At the r²SCAN level, the (100) surface of YHfPd6 (space group Fm-3m) shows a surface energy of 1.92 J m⁻².

According to r²SCAN, the As1 Cd1 Ge2 P3 Zn1(31$\bar{3}$) surface (space group P1, No. 1) has a surface energy of 0.77 J m⁻².

According to r²SCAN, the (111) surface of Au3Hg (space group Pm-3m) has a surface energy of 0.67 J m⁻².

According to r²SCAN, the Ag1 Cl6 Ge2 Li1(111) surface (space group Pa$\bar{3}$, No. 205) (remark: perhaps lowered by a distortion) has a surface energy of 0.13 J m⁻².